First-principles data

Compound, Theory, Remark, Result
a-In28.3Zn14.6O57.1, r²SCAN+rVV10, a learned potential made the glass; this method failed its lab check; its conductivities tend to be low, Allen-Feldman thermal conductivity (600 K) 0.853 W/(m K)
a-Sn22.8Zn15.8O61.4, r²SCAN+rVV10, a learned potential made the glass; this method failed its lab check; its conductivities tend to be low, Allen-Feldman thermal conductivity (100 K) 0.450 W/(m K); Allen-Feldman thermal conductivity (150 K) 0.596 W/(m K); Allen-Feldman thermal conductivity (200 K) 0.698 W/(m K); Allen-Feldman thermal conductivity (250 K) 0.769 W/(m K); Allen-Feldman thermal conductivity (400 K) 0.879 W/(m K); Allen-Feldman thermal conductivity (500 K) 0.912 W/(m K)
amorphous Hf46Al26La15Zr13 oxynitride with 34% N, r²SCAN+rVV10, a learned potential made the glass; this method failed its lab check; its conductivities tend to be low, Allen-Feldman thermal conductivity (100 K) 0.360 W/(m K); Allen-Feldman thermal conductivity (150 K) 0.499 W/(m K); Allen-Feldman thermal conductivity (200 K) 0.608 W/(m K); Allen-Feldman thermal conductivity (250 K) 0.688 W/(m K); Allen-Feldman thermal conductivity (400 K) 0.823 W/(m K); Allen-Feldman thermal conductivity (500 K) 0.865 W/(m K)
a-In21.4Sn9.9Zn8.3O60.3, r²SCAN+rVV10, a learned potential made the glass; this method failed its lab check; its conductivities tend to be low, Allen-Feldman thermal conductivity (600 K) 0.903 W/(m K)
a-GeAsTe (atomic ratio Ge:As:Te = 27:43:30), r²SCAN+rVV10, a learned potential made the glass; this method failed its lab check; its conductivities tend to be low, Allen-Feldman thermal conductivity (100 K) 0.143 W/(m K); Allen-Feldman thermal conductivity (150 K) 0.151 W/(m K); Allen-Feldman thermal conductivity (200 K) 0.154 W/(m K); Allen-Feldman thermal conductivity (250 K) 0.156 W/(m K); Allen-Feldman thermal conductivity (400 K) 0.158 W/(m K); Allen-Feldman thermal conductivity (500 K) 0.158 W/(m K)
a-Ta15.2Ti12.8Nb2.4O69.6, r²SCAN+rVV10, a learned potential made the glass; this method failed its lab check; its conductivities tend to be low, Allen-Feldman thermal conductivity (100 K) 0.393 W/(m K); Allen-Feldman thermal conductivity (150 K) 0.546 W/(m K); Allen-Feldman thermal conductivity (200 K) 0.656 W/(m K); Allen-Feldman thermal conductivity (250 K) 0.736 W/(m K); Allen-Feldman thermal conductivity (400 K) 0.872 W/(m K); Allen-Feldman thermal conductivity (500 K) 0.916 W/(m K)
amorphous Zn42Ge30Si20In8 oxide, r²SCAN+rVV10, a learned potential made the glass; this method failed its lab check; its conductivities tend to be low, Allen-Feldman thermal conductivity (600 K) 0.733 W/(m K)
"a-La–Si–O–N (36.2 at.% La, 4.9 at.% Si, 48.3 at.% O and 10.6 at.% N)", r²SCAN+rVV10, a learned potential made the glass; this method failed its lab check; its conductivities tend to be low, Allen-Feldman thermal conductivity (600 K) 0.756 W/(m K)
amorphous C72H28 at 2.498 g/cm³, r²SCAN+rVV10, a learned potential made the glass; the glass is under strong stress; this method failed its lab check; its conductivities tend to be low, Allen-Feldman thermal conductivity (600 K) 2.65 W/(m K)
a-GePTeS (atomic ratio Ge:P:Te:S = 5:15:45:35), r²SCAN+rVV10, a learned potential made the glass; the alloy has partly unmixed; this method failed its lab check; its conductivities tend to be low, Allen-Feldman thermal conductivity (100 K) 0.120 W/(m K); Allen-Feldman thermal conductivity (150 K) 0.126 W/(m K); Allen-Feldman thermal conductivity (200 K) 0.129 W/(m K); Allen-Feldman thermal conductivity (250 K) 0.130 W/(m K); Allen-Feldman thermal conductivity (400 K) 0.132 W/(m K); Allen-Feldman thermal conductivity (500 K) 0.132 W/(m K)
a-Nb23.5Ga4.5Si2.1O69.8, r²SCAN+rVV10, a learned potential made the glass; this method failed its lab check; its conductivities tend to be low, Allen-Feldman thermal conductivity (100 K) 0.394 W/(m K); Allen-Feldman thermal conductivity (150 K) 0.529 W/(m K); Allen-Feldman thermal conductivity (200 K) 0.623 W/(m K); Allen-Feldman thermal conductivity (250 K) 0.690 W/(m K); Allen-Feldman thermal conductivity (400 K) 0.807 W/(m K); Allen-Feldman thermal conductivity (500 K) 0.846 W/(m K)
a-SiTeSe (atomic ratio Si:Te:Se = 48:23:29), r²SCAN+rVV10, a learned potential made the glass; this method failed its lab check; its conductivities tend to be low, Allen-Feldman thermal conductivity (100 K) 0.130 W/(m K); Allen-Feldman thermal conductivity (150 K) 0.145 W/(m K); Allen-Feldman thermal conductivity (200 K) 0.153 W/(m K); Allen-Feldman thermal conductivity (250 K) 0.158 W/(m K); Allen-Feldman thermal conductivity (400 K) 0.164 W/(m K); Allen-Feldman thermal conductivity (500 K) 0.166 W/(m K)
a-InAsSbSe (atomic ratio In:As:Sb:Se = 9:29:10:52), r²SCAN+rVV10, a learned potential made the glass; this method failed its lab check; its conductivities tend to be low, Allen-Feldman thermal conductivity (600 K) 0.159 W/(m K)
amorphous C35Si31H18N16 at 2.638 g/cm³, r²SCAN+rVV10, a learned potential made the glass; this method failed its lab check; its conductivities tend to be low, Allen-Feldman thermal conductivity (600 K) 1.38 W/(m K)
a-Al15.1Si11.3Y11.3O62.3, r²SCAN+rVV10, a learned potential made the glass; this method failed its lab check; its conductivities tend to be low, Allen-Feldman thermal conductivity (100 K) 0.429 W/(m K); Allen-Feldman thermal conductivity (150 K) 0.609 W/(m K); Allen-Feldman thermal conductivity (200 K) 0.736 W/(m K); Allen-Feldman thermal conductivity (250 K) 0.827 W/(m K); Allen-Feldman thermal conductivity (400 K) 0.980 W/(m K); Allen-Feldman thermal conductivity (500 K) 1.03 W/(m K)
a-Hf22.3Zr6.7Si4.3O66.7, r²SCAN+rVV10, a learned potential made the glass; this method failed its lab check; its conductivities tend to be low, Allen-Feldman thermal conductivity (600 K) 0.963 W/(m K)
a-PSeS (atomic ratio P:Se:S = 13:24:63), r²SCAN+rVV10, a learned potential made the glass; this method failed its lab check; its conductivities tend to be low, Allen-Feldman thermal conductivity (600 K) 0.141 W/(m K)
amorphous C91H9 at 2.639 g/cm³, r²SCAN+rVV10, a learned potential made the glass; this method failed its lab check; its conductivities tend to be low, Allen-Feldman thermal conductivity (100 K) 0.437 W/(m K); Allen-Feldman thermal conductivity (150 K) 0.819 W/(m K); Allen-Feldman thermal conductivity (200 K) 1.21 W/(m K); Allen-Feldman thermal conductivity (250 K) 1.57 W/(m K); Allen-Feldman thermal conductivity (400 K) 2.35 W/(m K); Allen-Feldman thermal conductivity (500 K) 2.67 W/(m K)
amorphous Si15Ge5Te45Se35, r²SCAN+rVV10, a learned potential made the glass; the alloy has partly unmixed; this method failed its lab check; its conductivities tend to be low, Allen-Feldman thermal conductivity (100 K) 0.109 W/(m K); Allen-Feldman thermal conductivity (150 K) 0.114 W/(m K); Allen-Feldman thermal conductivity (200 K) 0.116 W/(m K); Allen-Feldman thermal conductivity (250 K) 0.117 W/(m K); Allen-Feldman thermal conductivity (400 K) 0.119 W/(m K); Allen-Feldman thermal conductivity (500 K) 0.119 W/(m K)
amorphous Sn76Zn14In10 oxide, r²SCAN+rVV10, a learned potential made the glass; this method failed its lab check; its conductivities tend to be low, Allen-Feldman thermal conductivity (100 K) 0.451 W/(m K); Allen-Feldman thermal conductivity (150 K) 0.604 W/(m K); Allen-Feldman thermal conductivity (200 K) 0.711 W/(m K); Allen-Feldman thermal conductivity (250 K) 0.786 W/(m K); Allen-Feldman thermal conductivity (400 K) 0.903 W/(m K); Allen-Feldman thermal conductivity (500 K) 0.938 W/(m K)
"a-Al–Hf–O–N (20.8 at.% Al, 17.7 at.% Hf, 51 at.% O and 10.4 at.% N)", r²SCAN+rVV10, a learned potential made the glass; this method failed its lab check; its conductivities tend to be low, Allen-Feldman thermal conductivity (100 K) 0.354 W/(m K); Allen-Feldman thermal conductivity (150 K) 0.529 W/(m K); Allen-Feldman thermal conductivity (200 K) 0.669 W/(m K); Allen-Feldman thermal conductivity (250 K) 0.776 W/(m K); Allen-Feldman thermal conductivity (400 K) 0.960 W/(m K); Allen-Feldman thermal conductivity (500 K) 1.02 W/(m K)
a-Hf22.1Zr6.5Y3.7Ti1.7O66, r²SCAN+rVV10, a learned potential made the glass; this method failed its lab check; its conductivities tend to be low, Allen-Feldman thermal conductivity (100 K) 0.414 W/(m K); Allen-Feldman thermal conductivity (150 K) 0.582 W/(m K); Allen-Feldman thermal conductivity (200 K) 0.709 W/(m K); Allen-Feldman thermal conductivity (250 K) 0.800 W/(m K); Allen-Feldman thermal conductivity (400 K) 0.945 W/(m K); Allen-Feldman thermal conductivity (500 K) 0.989 W/(m K)
"a-Si–Al–Hf–O–N (14.6 at.% Si, 11.3 at.% Al, 10.6 at.% Hf, 55.2 at.% O and 8.2 at.% N)", r²SCAN+rVV10, a learned potential made the glass; this method failed its lab check; its conductivities tend to be low, Allen-Feldman thermal conductivity (100 K) 0.356 W/(m K); Allen-Feldman thermal conductivity (150 K) 0.515 W/(m K); Allen-Feldman thermal conductivity (200 K) 0.635 W/(m K); Allen-Feldman thermal conductivity (250 K) 0.724 W/(m K); Allen-Feldman thermal conductivity (400 K) 0.882 W/(m K); Allen-Feldman thermal conductivity (500 K) 0.936 W/(m K)
a-Ta21.4Zr8.3O70.2, r²SCAN+rVV10, a learned potential made the glass; this method failed its lab check; its conductivities tend to be low, Allen-Feldman thermal conductivity (600 K) 0.891 W/(m K)
a-Si10.7Sn10.7In9.6Zn5.9O63.1, r²SCAN+rVV10, a learned potential made the glass; this method failed its lab check; its conductivities tend to be low, Allen-Feldman thermal conductivity (600 K) 0.768 W/(m K)
amorphous Hf50Zr29Y21 oxide, r²SCAN+rVV10, a learned potential made the glass; this method failed its lab check; its conductivities tend to be low, Allen-Feldman thermal conductivity (100 K) 0.430 W/(m K); Allen-Feldman thermal conductivity (150 K) 0.600 W/(m K); Allen-Feldman thermal conductivity (200 K) 0.724 W/(m K); Allen-Feldman thermal conductivity (250 K) 0.812 W/(m K); Allen-Feldman thermal conductivity (400 K) 0.950 W/(m K); Allen-Feldman thermal conductivity (500 K) 0.992 W/(m K)
amorphous Zn65In25Ga10 oxide, r²SCAN+rVV10, a learned potential made the glass; this method failed its lab check; its conductivities tend to be low, Allen-Feldman thermal conductivity (100 K) 0.462 W/(m K); Allen-Feldman thermal conductivity (150 K) 0.591 W/(m K); Allen-Feldman thermal conductivity (200 K) 0.676 W/(m K); Allen-Feldman thermal conductivity (250 K) 0.734 W/(m K); Allen-Feldman thermal conductivity (400 K) 0.819 W/(m K); Allen-Feldman thermal conductivity (500 K) 0.844 W/(m K)
a-Sn23.7Zn14.5O61.8, r²SCAN+rVV10, a learned potential made the glass; this method failed its lab check; its conductivities tend to be low, Allen-Feldman thermal conductivity (100 K) 0.440 W/(m K); Allen-Feldman thermal conductivity (150 K) 0.582 W/(m K); Allen-Feldman thermal conductivity (200 K) 0.681 W/(m K); Allen-Feldman thermal conductivity (250 K) 0.750 W/(m K); Allen-Feldman thermal conductivity (400 K) 0.856 W/(m K); Allen-Feldman thermal conductivity (500 K) 0.888 W/(m K)
amorphous Sn56Mg23Zn16W5 oxide, r²SCAN+rVV10, a learned potential made the glass; this method failed its lab check; its conductivities tend to be low, Allen-Feldman thermal conductivity (600 K) 0.906 W/(m K)
amorphous B49H30N21 at 2.651 g/cm³, r²SCAN+rVV10, a learned potential made the glass; the glass is under strong stress; this method failed its lab check; its conductivities tend to be low, Allen-Feldman thermal conductivity (100 K) 0.470 W/(m K); Allen-Feldman thermal conductivity (150 K) 0.858 W/(m K); Allen-Feldman thermal conductivity (200 K) 1.22 W/(m K); Allen-Feldman thermal conductivity (250 K) 1.53 W/(m K); Allen-Feldman thermal conductivity (400 K) 2.16 W/(m K); Allen-Feldman thermal conductivity (500 K) 2.40 W/(m K)
a-In26.8Ga6.8Al6.4O60, r²SCAN+rVV10, a learned potential made the glass; this method failed its lab check; its conductivities tend to be low, Allen-Feldman thermal conductivity (600 K) 0.878 W/(m K)
amorphous Ge9As5In5Se81, r²SCAN+rVV10, a learned potential made the glass; this method failed its lab check; its conductivities tend to be low, Allen-Feldman thermal conductivity (600 K) 0.137 W/(m K)